Fe₂NiIr (space group No. 47) | r2SCAN meta-GGA | DOS at EF with SOC 0.71 per eV per atom | cohesive energy with SOC 5.13 eV/atom
RbTl₂ZrI₈ (space group No. 2) | r²SCAN+rVV10 | DOS at EF with SOC 0.04 per eV per atom
ScIrSi (space group No. 189) | r2SCAN meta-GGA | DOS at EF with SOC 0.27 per eV per atom | cohesive energy with SOC 6.19 eV/atom
CsTl2TeSe (space group P21/m) | r²SCAN+rVV10 | DOS at EF with SOC 0.16 per eV per atom
La₄Ag₃Au (space group No. 123) | r2SCAN meta-GGA | DOS at EF with SOC 0.75 per eV per atom
NbV₂W₃ (space group No. 12) | r2SCAN meta-GGA | DOS at EF with SOC 0.80 per eV per atom | cohesive energy with SOC 6.42 eV/atom
HfNi₄Ga (space group No. 216) | r2SCAN meta-GGA | DOS at EF with SOC 0.64 per eV per atom
Ag₈Zn₂Sn (space group No. 10) | r2SCAN meta-GGA | DOS at EF with SOC 0.27 per eV per atom
ScIr₂Ga (space group No. 225) | r2SCAN meta-GGA | DOS at EF with SOC 0.10 per eV per atom
Sn₂P (space group No. 63) | r2SCAN meta-GGA | DOS at EF with SOC 0.31 per eV per atom
CoNi₂Pt₈ (space group No. 12) | r2SCAN meta-GGA | DOS at EF with SOC 0.97 per eV per atom | cohesive energy with SOC 5.08 eV/atom
Ba₂PtCu₃Sb₄ (space group No. 115) | r2SCAN meta-GGA | DOS at EF with SOC 0.37 per eV per atom
LaHfN₂ (space group No. 166) | r2SCAN meta-GGA | DOS at EF with SOC 0.27 per eV per atom | cohesive energy with SOC 6.64 eV/atom
CaScZrIr₂ (space group No. 119) | r2SCAN meta-GGA | DOS at EF with SOC 0.54 per eV per atom | cohesive energy with SOC 5.66 eV/atom
Zr₉Mo₄Ir (space group No. 194) | r2SCAN meta-GGA | DOS at EF with SOC 0.86 per eV per atom
AcRh₂Sn (space group No. 166) | r2SCAN meta-GGA | DOS at EF with SOC 0.47 per eV per atom